DFT results

Within ωB97X-D3(BJ), the transition state of the gas-phase abstraction SiH3N(CH3)2 + CH3 → SiH3N(CH2)(CH3) + CH4 (doublet path) is found to have an abs(ν_imag) of 1565 cm-1, a Hirshfeld charge of the first reactant fragment of 0.05 e and a spin density summed over the first reactant's atoms of 0.46. Within r2SCAN, a Ga atom (bonded to 4 O; 3.42 Å from the defect) at an O vacancy (charge 0; the missing O was bonded to 3 Ga; nearest metals Ga at 1.4 Å, Ga at 1.6 Å, Ga at 2.1 Å, Ga at 2.8 Å and Ga at 3.4 Å) in amorphous In-Ga-Zn oxide (In:Ga:Zn = 1:4:1) (remark: such values missed their lab check; a learned potential made the glass) is found to have a gallium-71 quadrupolar coupling C_Q of -13.7 MHz and an electric-field-gradient (EFG) asymmetry η of 0.44.